Computed values

We ran r2SCAN+rVV10 on Hf3B4 (space group #71) and found that its net magnetic moment μ is 0.0 Bohr magnetons per atom.

When ordered Mg0.25Zn0.75Te (space group #121) is calculated with r2SCAN+rVV10, the average volume per atom is 29 Å³/atom.

When CuTe2I (space group #14) is calculated with r2SCAN+rVV10, the mass density is 5.87 g/cm^3, the E_hull (compound itself excluded from the hull) is -24 meV atom⁻¹ and the E_coh is 2.76 eV/atom.

We ran r2SCAN+rVV10 on NaSnSbTe3 (space group #156) and found that its mass density is 5.68 g/cm^3, its E_hull (compound itself excluded from the hull) is 0 meV atom⁻¹ and its E_coh is 2.93 eV/atom.

We ran r2SCAN on Er4Cu5P7 (space group #121) and found that its average volume per atom is 16 Å³/atom.

We ran r2SCAN on SrZr3O (space group Cmcm) and found that its computed band gap is 0.0 eV.

We ran r2SCAN on Zr3GeC (space group #63) and found that its net magnetic moment μ is 0.0 Bohr magnetons per atom.

We ran RPBE on the (131) surface of La2Pd4Zn5 (space group Fmmm) and found that its surface formation energy is 0.8 J/m^2.

When Cs2V5O13 (space group #107) is calculated with r2SCAN+U+rVV10, the net magnetic moment μ is 0.0 Bohr magnetons per atom.

We ran r2SCAN on ScHf5N6 (space group #12) and found that its mass density is 12.28 g/cm^3, its E_hull (compound itself excluded from the hull) is 13 meV atom⁻¹, its E_coh is 7.40 eV/atom and its N(EF) is 0.28 per eV per atom.

We ran r2SCAN on the Ni7RhSi16 (110) surface (space group #225) (nonmagnetic calculation) and found that its surface formation energy is 1.2 J/m^2.

We ran r2SCAN+rVV10 on the Sc3AlSi2 (112) surface (space group #71) and found that its surface formation energy is 1.5 J/m^2.

We ran RPA, on RPBE's structures on the tetragonal Fe2B (101) surface (space group #140) (sites: 1) and found that its ΔE_F* (RPA) is -0.75 eV.

We ran r2SCAN on the Hf2Ir (210) surface (space group #62) and found that its surface formation energy is 2.0 J/m^2.

When Hf3Ir2In3 (space group #189) is calculated with r2SCAN, the G is 65 GPa and the modulus of elasticity is 169 GPa.

When La3Pd4Ga4 (space group Immm) is calculated with r2SCAN, the heat of formation is -0.9 eV/atom.

When Mn6Rh5Al (space group #65) is calculated with r2SCAN, the K0 is 157 GPa.

We ran HSE06 on Bi3AlO6 (space group #36) and found that its Nv*K* (electrons, HSE06) is 2.4, its me* (HSE06, lightest direction) is 1.00 m_e, its HSE06 electron effective mass along the heaviest direction is 3.41 m_e, its smallest HSE06 direct gap between the first and second conduction bands near the band edge is 0.28 eV, its assured n-type complexity factor calculated with the HSE06 hybrid functional is 1.8 and its assured electron DOS mass mde calculated with the HSE06 hybrid functional is 2.08 m_e.

When the ordered LiTe0.5S1.5 (001) surface (space group #14) is calculated with r2SCAN+rVV10, the surface formation energy is 0.4 J/m^2.

We ran the study of a defect (r2SCAN, against HSE06's band edges) on an interstitial Se atom in LaBiO4 (space group #15) and found that its ΔEf of the defect at midgap under optimal growth conditions for its formation is 2.53 eV and its interstitial E_f at EF = Eg/2 (elemental chemical potential) is -1.38 eV.

When NaFeSnO4 (space group #26) is calculated with HSE06, the maximum magnetic moment on an individual atom is 4.07 μB and the saturation magnetic polarisation Js is 0.74 T.

We ran r2SCAN+rVV10 on LaAl2Si2 (space group #164) and found that its heat of formation is -0.5 eV/atom.

We ran r2SCAN on La3Ni2Si3 (space group #63) and found that its average volume per atom is 22 Å³/atom.

When Ba2Ga7Sn (space group #115) is calculated with r2SCAN+rVV10, the mass density is 6.32 g/cm^3, the E_hull (compound itself excluded from the hull) is 15 meV atom⁻¹, the E_coh is 3.41 eV/atom and the N(EF) is 0.25 per eV per atom.

When Y6UO12 (space group #148) is calculated with HSE06, the computed band gap is 3.7 eV.

When Ba2YTi3O8 (space group #123) is calculated with r2SCAN, the average volume per atom is 13 Å³/atom.

We ran r2SCAN+rVV10 on YAsTe3 (space group #11) and found that its K0 is 28 GPa.

When Ba3Ag4Sn4 (space group #71) is calculated with r2SCAN+rVV10, the K0 is 49 GPa.

When LiCo5Al6 (space group P-3m1) is calculated with r2SCAN, the G is 124 GPa and the modulus of elasticity is 298 GPa.

When the Ti3WMo2B4 (013) surface (space group #38) is calculated with r2SCAN, the surface formation energy is 3.4 J/m^2.

We ran r2SCAN on the Ce5Zr3O16 (100) surface (space group #21) and found that its surface formation energy is 1.6 J/m^2.

We ran HSEsol on Bi7NbSi8O28 (space group #1) and found that its net magnetic moment μ is 0.0 Bohr magnetons per atom.